Computed values

Within DFT-PBEsol, InGaAl2S6 (space group R3) is found to have a hole mass (harmonic mean over directions) of 0.632 m_e, a shear modulus (Hill average) of 42.27 GPa, a Young's modulus (Hill average) of 110.2 GPa, a highest zone-centre vibration of the computed cell of 378.9 cm⁻¹, an energy of mixing from GaAlS3 and InAlS3 in the R3c structure of 4.343 meV/atom and a Poisson's ratio (Hill average) of 0.304.

A neutral germanium-site vacancy (next to 3 Si and 1 Sn) in SnSiGe2 (space group R3m, no. 160) (28-site supercell) was studied in DFT-PBEsol, where its mean outward shift of the defect site's first shell of neighbours equals -0.510 Å and its largest shift of a host atom equals 2.178 Å.

Within DFT (r2SCAN), a (100)-oriented surface of CuLaSbO (space group P4/nmm, no. 129) (thickness t = 6.1 Å) is found to have a density of states within about 0.2 eV of the Fermi level of 0.102 states/eV per atom.

A (100)-oriented surface of alpha-ZrSi (space group Pnma, no. 62) (thickness t = 13.9 Å) was studied in MACE-MPA-0 (machine-learned potential), where its surface energy equals 2.2 J/m².

A sheet of Bi3SbSe6 was studied in DFT-PBEsol (remark: doubtful), where its ionization potential equals 5.7 eV.

Within DFT-PBEsol, a neutral gallium-site vacancy (site 2 of 3) in Al2Ga3InN6 (space group P3m1, no. 156) (36-site supercell) is found to have a net spin moment of the cell of 2.989 μB and a largest spin moment on one atom of 0.268 μB.

Within optB86b-vdW, pyrite-type Bi2Pt (space group Pa-3, no. 205) (remark: doubtful: it includes the strain energy of another functional's geometry) is found to have an energy of formation of -0.2 eV per atom.

Within PBE+D3, the (11-20) surface of Zn2SeTe (space group P3m1) (6.2 Å film) is found to have an electron affinity of 3.4 eV.

A (11-20)-oriented surface of CuIr (space group P-6m2, no. 187) (thickness t = 4.0 Å) was studied in DFT (LDA), where its density of states within about 0.2 eV of the Fermi level equals 1.149 states/eV per atom.

Within DFT-PBE, AlIn6P2As5 (space group Cm, no. 8) (remark: doubtful: it includes the strain energy of another functional's geometry) is found to have an energy of formation of -0.3 eV per atom.

A (11-20)-oriented surface of Ga2NAs (space group P3m1, no. 156) (thickness t = 7.1 Å) was studied in PET-OMAD-S (machine-learned potential), where its surface energy equals 0.1 J/m².

Within DFT-PBEsol, a neutral tin-site vacancy in SnZnPAs (space group P3m1, no. 156) (36-site supercell) (remark: doubtful: the moment doesn't fit the electron count, so bands are partly filled on this k-mesh) is found to have a net spin moment of the cell of 0.976 μB and a largest spin moment on one atom of 0.228 μB.

Within r2SCAN+rVV10, Pb substituting for Mn in MnTaSe2Te2 (space group P-6m2) (1 in 4) (remark: not the ground state; doubtful) is found to have a net spin moment of the cell of 9.332 μB.

Within DFT-PBE, a (11-20)-oriented surface of Al2GaSb3 (space group P3m1, no. 156) (thickness t = 6.6 Å) is found to have an electron affinity of 4.7 eV.

Within DFT-PBE, a (11-20)-oriented surface of Si2CGe (space group P3m1, no. 156) (thickness t = 3.5 Å) is found to have an ionization potential of 4.5 eV.

A (100)-oriented surface of IrTe2 (space group C2/m, no. 12) (thickness t = 10.0 Å) was studied in WC, where its density of states within about 0.2 eV of the Fermi level equals 0.465 states/eV per atom.

Within SevenNet-0 (machine-learned potential), oxygen replacing nitrogen (site 3 of 3) in Zr6CN3 (space group R3, no. 146) (site fraction 1/12) is found to have a substitution energy of -1.5 eV.

Within DFT-PBEsol, Li3Pb (space group Fm-3m) is found to have a density of states within about 0.4 eV of the Fermi level of 0.333 states/eV per atom.

Within DFT-PBE, cadmium replacing gallium in A15 GaV3 (site fraction 1/8) (remark: doubtful) is found to have a density of states within about 0.4 eV of the Fermi level of 1.437 states/eV per atom and a net spin moment of the cell of 0.002 μB.

Within DFT (LDA), a sheet of SnGeSe2 (space group Pmc21, no. 26) (3 ML) (remark: doubtful) is found to have an ionization potential of 4.8 eV.

A neutral zinc-site vacancy in AlGa3Zn2O8 (space group R-3m, no. 166) (28-site supercell) was studied in RPBE, where its net spin moment of the cell equals 2 μB and its largest spin moment on one atom equals 0.492 μB.

Within DFT-PBE, AuPt (space group P4/mmm, no. 123) (remark: doubtful: it includes the strain energy of another functional's geometry) is found to have an energy of mixing from Pt and Au in the Fm-3m structure of 77.77 meV/atom.

PtGe4 (space group P4/nbm, no. 125) was studied in DFT-PBEsol, where its lattice constant a equals 6.016 Å, its lattice constant c equals 4.858 Å, its density equals 9.173 g/cm³, its mean distance to the nearest neighbour equals 2.593 Å and its shortest distance between two atoms equals 2.593 Å.

SnSi5C6 (space group P31m, no. 157) was studied in DFT-PBE, where its computed smallest direct gap equals 2.462 eV.

Within DFT-PBE, the (110) surface of chalcopyrite CuGaS2 (space group I-42d) (9.4 Å film) (remark: doubtful: it includes the strain energy of another functional's geometry) is found to have a surface energy of 0.4 J/m².

Within DFT-PBE, a neutral tellurium-on-indium antisite defect (6-fold site) in In3Te4 (space group Fd-3m, no. 227) (28-atom cell, In-rich growth conditions) (remark: doubtful: it includes the strain energy of another functional's geometry) is found to have a defect formation energy of 2.2 eV.

Within DFT-PBE, the (100) surface of LaNi2Ge2 (space group I4/mmm) (8.3 Å film) is found to have a work function of 3.9 eV.

Within PW91, indium replacing germanium in ilmenite-type ZnGeO3 (site fraction 1/8) is found to have a net spin moment of the cell of 0.995 μB and a largest spin moment on one atom of 0.091 μB.

Within DFT (LDA), Au5Sr (space group P6/mmm, no. 191) is found to have a density of states within about 0.4 eV of the Fermi level of 0.340 states/eV per atom.

Within hybrid DFT (HSE06), SiGeC2 (space group P-4m2) is found to have a computed widest gap near the Fermi level of 2.292 eV and a computed gap between filled and empty levels of 2.292 eV.

GaAlI6O18 (space group P3, no. 143) was studied in DFT-PBEsol, where its computed band gap equals 3.1 eV.

Experiment gives Ti (P63/mmc) a mean surface energy of 1.7 J/m². The (0001) surface of Ti (space group P6/mmm) (12.1 Å film) was studied in MEAM (force field), where its surface energy equals 1.9 J/m².